We ran PBE on ordered Sc0.5Al0.5N (space group P3m1, #156) (fixed GaAlN2 cell) and found that its frequency of the lowest Γ-point optical mode (negative values denote imaginary frequencies) is 61.27 cm^-1, its average high-frequency dielectric constant is 5.738, its long-wavelength refractive index n∞ averaged over polarisation directions is 2.396 and its linear birefringence (e-ray index minus o-ray index) is -0.040.
When half-Heusler TiCoSb (space group F-43m) (+1.2% uniaxial strain along [110]) is calculated with r2SCAN, the frequency of the lowest Γ-point optical mode (negative values denote imaginary frequencies) is 231.8 cm^-1, the average high-frequency dielectric constant is 18.52 and the long-wavelength refractive index n∞ averaged over polarisation directions is 4.303.
We ran PBEsol on a sheet of GeTe and found that its frequency of the lowest Γ-point optical mode (negative values denote imaginary frequencies) is 23.15 cm^-1.
We ran PET-MAD-S 1.6 (machine-learned potential) on CuPt-ordered In0.5Ga0.5P (space group R3m, #160) and found that its frequency of the lowest Γ-point optical mode (negative values denote imaginary frequencies) is 65.77 cm^-1.
When ordered Cd0.75Hg0.25Se (space group P3m1, #156) is calculated with r2SCAN, the frequency of the lowest Γ-point optical mode (negative values denote imaginary frequencies) is 21.11 cm^-1.
When AlCu (space group R-3m, #166) (-1.2% uniaxial strain parallel to [0001]) is calculated with PW91, the frequency of the lowest Γ-point optical mode (negative values denote imaginary frequencies) is 174.7 cm^-1.
We ran rVV10 on GeS2 (space group Ibam) and found that its frequency of the lowest Γ-point optical mode (negative values denote imaginary frequencies) is 82.13 cm^-1.
When monoclinic indium monoselenide is calculated with r2SCAN+rVV10, the frequency of the lowest Γ-point optical mode (negative values denote imaginary frequencies) is 61.11 cm^-1.